{"formula": "lithium praseodymium oxide (LiPrO2)", "sg": "#14", "case": "(001) face, O termination above LiPrO", "xc": "r2SCAN meta-GGA", "surface energy per unit area [J/m²]": 1.23}
{"formula": "barium manganese oxide (BaMn4O8)", "sg": "#87", "case": "(001) face, BaMn4O8 termination above BaMn4O8", "xc": "r2SCAN meta-GGA", "surface energy per unit area [J/m²]": 1.30}